crystal & space group & method & result \\
\hline
FeSn & C2/m, monoclinic & DFT-r2SCAN & nearest neighbours (Fe–Sn) 2.60 Å; nearest neighbours (Fe–Fe) 2.65 Å \\
Eu5V3O7S6 & Pmmn, orthorhombic & DFT-r2SCAN & nearest neighbours (V–O) 1.79 Å; nearest neighbours (Eu–O) 2.27 Å; nearest neighbours (V–S) 2.39 Å \\
La3CSb & Pm-3m, cubic & r²SCAN+rVV10 & nearest neighbours (La–C) 2.58 Å; nearest neighbours (La–Sb) 3.65 Å \\
Cr2GeS4 & Fd-3m, cubic & DFT-r2SCAN & nearest neighbours (Cr–S) 2.43 Å; nearest neighbours (Ge–S) 2.48 Å \\